Computed values

The band of the O-H stretch of OH bonded to Si (one mode per cell) at the reacting site before the step O-SiMe3* + Si2Cl6 → O-Si(SiCl3)Cl2* + SiMe3Cl (earlier: SiMe3(NMe2) binds at O-H and loses NMe2 as HNMe2; SiCl3 = trichlorosilyl) on α-cristobalite SiO2(101) with 4.9 single silanols per nm² (1.6 nm² cell) was studied in rev-vdW-DF2 (remark: such values missed their lab check in r2SCAN+rVV10), where its harmonic vibrational frequency equals 3653 cm^-1.